Calculated properties

r2SCAN gives K2Ag2Au in Immm a mean K Bader volume of 22.6 Å³, a mean Ag Bader volume of 29.5 Å³ and a mean Au Bader volume of 36.3 Å³.
r2SCAN predicts that Sr2LaRh9 in R-3m has a mean Sr Bader volume of 16.7 Å³, a mean La Bader volume of 19.9 Å³ and a mean Rh Bader volume of 18.3 Å³.
r2SCAN+rVV10 gives C12H13N3 in P-1 a mean C Bader volume of 9.4 Å³, a mean H Bader volume of 6.0 Å³ and a mean N Bader volume of 18.4 Å³.
r2SCAN+rVV10 gives ordered KTe0.5Se1.5 in P2_1/c a mean K Bader volume of 22.1 Å³, a mean Te Bader volume of 31.6 Å³ and a mean Se Bader volume of 43.6 Å³.
r2SCAN predicts that Sc6AlSi2 in Immm has a mean Sc Bader volume of 15.5 Å³, a mean Al Bader volume of 37.1 Å³ and a mean Si Bader volume of 28.4 Å³.
r2SCAN gives Zr2Fe12As7 in Pm a mean Zr Bader volume of 14.2 Å³, a mean Fe Bader volume of 11.7 Å³ and a mean As Bader volume of 18.6 Å³.
r2SCAN+rVV10 predicts that C18H15F3O2S2 in P-1 has a mean C Bader volume of 9.9 Å³, a mean H Bader volume of 6.0 Å³, a mean O Bader volume of 16.1 Å³, a mean S Bader volume of 26.0 Å³ and a mean F Bader volume of 15.0 Å³.
r2SCAN predicts that Ca2PtCu4Ge3 in P-4m2 has a mean Ca Bader volume of 13.4 Å³, a mean Pt Bader volume of 23.1 Å³, a mean Cu Bader volume of 15.2 Å³ and a mean Ge Bader volume of 20.3 Å³.
r2SCAN predicts that ordered Sr0.75Ca0.25F2 in I4/mmm has a mean Sr Bader volume of 16.2 Å³, a mean Ca Bader volume of 11.8 Å³ and a mean F Bader volume of 15.5 Å³.
r2SCAN predicts that pachnolite (NaCaAlF6·H2O) has a mean Na Bader volume of 8.3 Å³, a mean Ca Bader volume of 11.2 Å³, a mean Al Bader volume of 3.0 Å³, a mean O Bader volume of 14.7 Å³, a mean H Bader volume of 1.6 Å³ and a mean F Bader volume of 13.6 Å³.
r2SCAN gives lanthanum(III) selenite in P-1 a mean La Bader volume of 18.1 Å³, a mean Se Bader volume of 17.3 Å³ and a mean O Bader volume of 15.8 Å³.
r2SCAN gives Rb2KTlF6 in P2_1/c a mean Rb Bader volume of 27.1 Å³, a mean K Bader volume of 18.9 Å³, a mean Tl Bader volume of 15.0 Å³ and a mean F Bader volume of 17.8 Å³.